Computed values

Calculations on a substitutional carbon impurity at the nitrogen site (CN) (site 1 of 4) in monoclinic ordered Sc0.125In0.875N in C2/m (1-in-16 replacement) with HSE06 yield a computed largest spacing between adjacent energy levels near the Fermi level of 0.264 eV, a computed E_gap (HOMO-LUMO) of 0.000 eV and a highest spin moment of any atom of 0.244 μ_B. With PBEsol, we obtain for a B4 MgS(11-20) slab (thickness t = 14.1 Å) a VBM depth below vacuum of 6.51 eV. With PBEsol, we obtain for a tetragonal Mg3La4Y(110) slab in P4/mmm (thickness t = 5.4 Å) (remark: doubtful) a near-Fermi-level density of states (DOS, window half-width ≈ 0.2 eV) of 1.329 states/eV per atom. Calculations on the (10-10) surface of MgSc2B6 in P6/mmm (4.7 Å film) with HSEsol yield a near-Fermi-level density of states (DOS, window half-width ≈ 0.2 eV) of 0.327 states/eV per atom. Calculations on a neutral aluminum vacancy defect (VAl) in rhombohedral Mg2ScAu4Al in R-3m (32-atom simulation cell) with OFR2 yield a near-Fermi-level density of states (DOS, window half-width ≈ 0.4 eV) of 0.419 states/eV per atom. Calculations on a sheet of Mn2SSe2 in R-3m (1 layer) with rVV10 yield a near-Fermi-level density of states (DOS, window half-width ≈ 0.2 eV) of 0.520 states/eV per atom, a spin polarisation near the Fermi level of 19.94 % and a highest spin moment of any atom of 3.637 μ_B. Calculations on a substitutional rhodium impurity at the lead site (RhPb) (6-fold site) in minium (Pb3O4) (1-in-12 replacement) with TM yield a cell spin magnetic moment of 0.998 μ_B and a highest spin moment of any atom of 0.549 μ_B. Calculations on a neutral phosphorus vacancy defect (VP) (site 3 of 5) in monoclinic Mo8P5 in Pm (26-atom simulation cell) with HSEsol yield a near-Fermi-level density of states (DOS, window half-width ≈ 0.4 eV) of 0.486 states/eV per atom.